gas-phase reaction GeMe3(NMe2) → GeHMe3 + MeN=CH2; transition-state theory on r²SCAN-D4//PBE0-D3(BJ) (remark: not checked against measurements); log10 of the first-order rate coefficient at the high-pressure limit, in s⁻¹, at 200 °C: -22.2; log10 of the first-order rate coefficient at the high-pressure limit, in s⁻¹, at 300 °C: -15.9; log10 of the first-order rate coefficient at the high-pressure limit, in s⁻¹, at 400 °C: -11.5
gas-phase reaction SbH2(NHtBu) → SbH2(NH2) + Me2C=CH2; transition-state theory on ωB97M-V//PBE0-D3(BJ) (remark: not checked against measurements); log10 of the first-order rate coefficient at the high-pressure limit, in s⁻¹, at 200 °C: -17.6; log10 of the first-order rate coefficient at the high-pressure limit, in s⁻¹, at 300 °C: -12.2; log10 of the first-order rate coefficient at the high-pressure limit, in s⁻¹, at 400 °C: -8.3